compound; space group; system; functional; remark; result; experiment
CaCu2O2; I41/amd; Co substituting for Cu, 12.5% Co; optB88-vdW; -; "net μ_spin per cell 2 μ_B; maximum site-projected spin moment 1.726 μ_B"; -
AgCu8Se6; R-3; neutral Cu interstitial, 30-atom cell; rMS-RPBEl; -; mean density of states in a window of roughly ±0.4 eV centred on EF 0.478 states/eV per atom; -
Co2B; I4/mcm, No. 140; P replacing B, 1 in every 8 substituted; vdW-DF-cx; doubtful: it includes the strain energy of another functional's geometry; ΔE_sub 0.21 eV; -
CaGeO3 wollastonite; P-1, No. 2; -; GW (G₀W₀@PBE); -; "theoretical largest gap near EF 5.858 eV; theoretical E_LUMO − E_HOMO 5.858 eV"; -
L12 TiAl3; Pm-3m, No. 221; W replacing Ti, dopant: W, 12.5%; r2SCAN meta-GGA; -; "lattice parameter a 3.949 Å; average bond length at the dopant site (12 nearest neighbors) 2.785 Å; atomic volume change ΔΩ/Ω0 -0.516 %"; -
ordered Hf0.75Ti0.25P; P3m1, No. 156; -; HSE06 hybrid DFT; -; theoretical band gap 0.00 eV; -
YPt3Ga4; P4/mmm, No. 123; -; SOGGA; -; mean density of states in a window of roughly ±0.4 eV centred on EF 0.461 states/eV per atom; -
TaNbAl2; P4/mmm; -; DFT (PBEsol); -; mean density of states in a window of roughly ±0.4 eV centred on EF 0.486 states/eV per atom; -
KLi2LuSb2; P-3m1, No. 164; Mg replacing Li, 1 in every 18 substituted; DFT (PBEsol); -; "theoretical largest gap near EF 0.486 eV; theoretical E_LUMO − E_HOMO 0.000 eV"; -
Mo3Se4; R-3; W substituting for Mo, 1 in 12; HSE06 hybrid DFT; doubtful: the cell isn't fully relaxed; "theoretical largest gap near EF 1.379 eV; theoretical E_LUMO − E_HOMO 0.117 eV"; undoped Mo3Se4 (Chevrel phase, R-3): band gap 0 eV (a metal, no gap)
NaCaP; F-43m; -; DFT (PBEsol); -; "G_VRH 24.79 GPa; polycrystalline Young's modulus (Hill) 61.54 GPa; second-order elastic constant C11 79.02 GPa; second-order elastic constant C12 19.92 GPa; second-order elastic constant C44 22.04 GPa"; -
EuPt2; Fd-3m; Co substituting for Pt, 1 in 16; DFT (PBEsol); doubtful; net μ_spin per cell 55.78 μ_B; -